First-principles data

formula & space group & case & method & remark & energy of substitution [eV] \\
\hline
cubic double perovskite Ba$_2$CaReO$_6$ & - & rubidium-on-barium substitution ($\mathrm{Rb_{Ba}}$), 1 in 8 & DFT-r2SCAN & doubtful & 2.02 \\
triclinic barium zinc diphosphate & P$\bar{1}$, triclinic & gallium-on-zinc substitution ($\mathrm{Ga_{Zn}}$), 1 in 4 & WC & doubtful: it includes the strain energy of another functional's geometry & 1.50 \\
KRhTe2 & P-3m1 & Ru substituting for Rh, 1 in 9 & r2SCAN+rVV10 & doubtful: it includes the strain energy of another functional's geometry & 1.18 \\
cubic dimagnesium silicide & Fm$\bar{3}$m, cubic & gallium-on-magnesium substitution ($\mathrm{Ga_{Mg}}$), 1 in 16 & DFT-PBEsol & doubtful & 0.59 \\
MgYbGa4 & P-6m2 & Sr substituting for Yb, 1 in 6 & DFT-HSE06 & doubtful: it includes the strain energy of another functional's geometry & 0.33 \\
Ba2Mg3Al & R-3m & Sn substituting for Al, 1 in 4 & SCAN & doubtful: it includes the strain energy of another functional's geometry & -1.31 \\
trigonal Zr$_6$AlTe$_2$ & P31m, trigonal & phosphorus-on-tellurium substitution ($\mathrm{P_{Te}}$), 1 in 6 & DFT-PBEsol & - & -1.09 \\
trigonal CsK$_2$ScP$_2$O$_8$ & P$\bar{3}$m1, trigonal & sodium-on-potassium substitution ($\mathrm{Na_{K}}$), 1 in 4 & DFT-r2SCAN & - & 0.52 \\
orthorhombic YNiIn$_2$ & Cmcm, orthorhombic & cobalt-on-nickel substitution ($\mathrm{Co_{Ni}}$), 1 in 8 & SevenNet-l3i5 (machine-learned potential) & - & 0.49 \\
Zn4Se3Te & Amm2 & Bi substituting for Te, 1 in 4 & DFT-r2SCAN & - & 2.25 \\
delta′-niobium(III) nitride & - & titanium-on-niobium substitution ($\mathrm{Ti_{Nb}}$), 1 in 18 & DFT-HSE06 & doubtful: it includes the strain energy of another functional's geometry & -0.88 \\
FrTl3I4 & Cmmm & Cd substituting for Tl (site 1 of 2), 1 in 12 & r2SCAN+rVV10 & doubtful: it includes the strain energy of another functional's geometry & 1.35 \\
Cu2ZnAlSe4 & I-42m & Ge substituting for Al, 1 in 4 & DFT-HSE06 & - & 1.06 \\
orthorhombic bismuth orthotantalate & Pnc2, orthorhombic & antimony-on-bismuth substitution ($\mathrm{Sb_{Bi}}$), 1 in 4 & r2SCAN+D3(BJ)-ATM & - & 0.40 \\
CaIrPtSi2 & Cmme & Ag substituting for Ir, 1 in 6 & DFT-r2SCAN & doubtful & 2.22 \\
cubic Ti$_6$Rh$_7$Al$_{16}$ & Fm$\bar{3}$m, cubic & zirconium-on-titanium substitution ($\mathrm{Zr_{Ti}}$), 1 in 6 & DFT-HSE06 & doubtful: it includes the strain energy of another functional's geometry & -0.51 \\